Calculations on Ca at infinite dilution in Mn<sub>2</sub>CoGe [Imm2] with r2SCAN meta-GGA (remark: it replaces Mn) yield a heat of solution ΔH<sub>sol</sub> at the solubility limit of 3.24 eV and a solute relaxation volume of 15.2 Å³ per solute atom. With r2SCAN meta-GGA, we obtain for Cu at infinite dilution in rock-salt erbium monophosphide (remark: it replaces P) a heat of solution ΔH<sub>sol</sub> at the solubility limit of 0.59 eV and a solute relaxation volume of -0.4 Å³ per solute atom. With r2SCAN meta-GGA, we obtain for a dilute Cu solute in Y3Rh [Pnma] (remark: it replaces Rh) a heat of solution ΔH<sub>sol</sub> at the solubility limit of 0.06 eV and a solute relaxation volume of 1.6 Å³ per solute atom. With r2SCAN meta-GGA, we obtain for Al at infinite dilution in Ti<sub>8</sub>ON<sub>7</sub> [Fm-3m] (remark: it replaces Ti) a heat of solution ΔH<sub>sol</sub> at the solubility limit of 1.90 eV and a solute relaxation volume of -2.3 Å³ per solute atom. Calculations on Ag at infinite dilution in Ti<sub>3</sub>Cu<sub>3</sub>O [Fd-3m] with r2SCAN meta-GGA (remark: it replaces Cu) yield a heat of solution ΔH<sub>sol</sub> at the solubility limit of 0.70 eV and a solute relaxation volume of 6.0 Å³ per solute atom. Calculations on a dilute Si solute in AlB2-type TiB2 [P6/mmm] with r2SCAN meta-GGA (remark: it replaces B) yield a heat of solution ΔH<sub>sol</sub> at the solubility limit of 2.31 eV, a solute relaxation volume of 9.3 Å³ per solute atom and a vacancy–solute binding energy at the most strongly binding neighbor site of 1.95 eV. Calculations on Al at infinite dilution in CrNiP [Pnma] with r2SCAN meta-GGA (remark: it replaces P) yield a heat of solution ΔH<sub>sol</sub> at the solubility limit of 1.15 eV and a solute relaxation volume of 2.3 Å³ per solute atom. Calculations on a dilute As solute in DyTiGe [P4/nmm] with r2SCAN meta-GGA (remark: it replaces Ge) yield a heat of solution ΔH<sub>sol</sub> at the solubility limit of 0.13 eV and a solute relaxation volume of -2.2 Å³ per solute atom. Calculations on a dilute Fe solute in Mg2CoIr5B2 [P4/mbm] with r2SCAN meta-GGA (remark: it replaces Co) yield a heat of solution ΔH<sub>sol</sub> at the solubility limit of 0.05 eV, a solute relaxation volume of 0.6 Å³ per solute atom and a solute magnetic moment of 3.3 μB. With r2SCAN meta-GGA, we obtain for a dilute Co solute in HfMnSb2 [P-3m1] (remark: it replaces Mn) a heat of solution ΔH<sub>sol</sub> at the solubility limit of 1.30 eV, a solute relaxation volume of -8.2 Å³ per solute atom and a solute magnetic moment of 1.7 μB. Calculations on Mg at infinite dilution in Heusler Co<sub>2</sub>MnSi [Fm-3m] with r2SCAN meta-GGA (remark: it replaces Mn) yield a heat of solution ΔH<sub>sol</sub> at the solubility limit of 0.37 eV and a solute relaxation volume of 1.0 Å³ per solute atom. With r2SCAN meta-GGA, we obtain for a dilute Ir solute in Ta3B2 [P4/mbm] (remark: it replaces Ta) a heat of solution ΔH<sub>sol</sub> at the solubility limit of 1.46 eV and a solute relaxation volume of -4.1 Å³ per solute atom.